LaAg2BiO2S2 [#99]
functional: r2SCAN
⟨q_Bader⟩(Ag): 0.32 e
⟨q_Bader⟩(La): 2.07 e
⟨q_Bader⟩(Bi): 1.85 e
⟨q_Bader⟩(O): -1.29 e
⟨q_Bader⟩(S): -1.00 e

Ag3PuI2F6 [C2/m]
functional: r²SCAN+U
Pu–F nearest-neighbor distance: 2.08 Å
Ag–F nearest-neighbor distance: 2.61 Å
Ag–I nearest-neighbor distance: 2.71 Å

V-phase Sc2AlSi2
functional: r2SCAN
avg. Bader vol. (Sc): 11.4 Å3
avg. Bader vol. (Al): 13.5 Å3
avg. Bader vol. (Si): 25.2 Å3

Ti4SnSb [#107]
functional: r2SCAN
Ti 3d PDOS per atom integrated over occupied states: 3.0
normalized first moment of the occupied Ti 3d projected density of states about E_F: -1.47 eV
Sn 5s PDOS per atom integrated over occupied states: 1.4
normalized first moment of the occupied Sn 5s projected density of states about E_F: -8.09 eV
Sn 5p PDOS per atom integrated over occupied states: 3.3
normalized first moment of the occupied Sn 5p projected density of states about E_F: -2.81 eV